Calculated properties

crystal	symmetry	case	functional	remark	result	experiment
Y3InGa2N6	Cm	-	PBEsol	-	directionally averaged hole effective mass (harmonic mean) 0.626 m₀	-
SnSeS	-	2D slab	LDA	doubtful: the cell and its end members may not have kept one structure	E_mix (reference: SnS2 and SnSe2 sheets of the same type) 5.528 meV atom⁻¹	-
monoclinic SnGeSiN4	Pm	substitutional Bi on the Si site (Bi_Si) (site 2 of 2), 1 in 4	PBEsol	doubtful	total spin magnetic moment of the cell 0.500 Bohr magnetons; largest atomic spin magnetic moment 0.093 Bohr magnetons	-
glaserite-type K3NaCr2O8	-	-	r²SCAN	-	unit-cell edge length a 5.822 Å; unit cell dimension c 7.487 Å	a = 5.858, c = 7.523 Å
MgZnO2	P3m1	(11-20) surface, 4.9 Å film	PET-OMAD-S (machine-learned potential)	-	specific surface energy 1.29 J/m^2	-
rhombohedral In2TeSe	R3m	2D slab, 1 layer	PBE+D3(BJ)	-	cleaving energy 0.32 J/m^2	-
tetragonal Al2GaAs3	I-4m2	(100) surface plane, 8.0 Å film	PBEsol	-	ionization potential 5.26 eV	-
trigonal ScAl2N3	P-3m1	substitutional C on the N site (C_N) (next to 1 Al and 4 Sc), 1 in 18	BLYP	doubtful	total spin magnetic moment of the cell 0.938 Bohr magnetons	-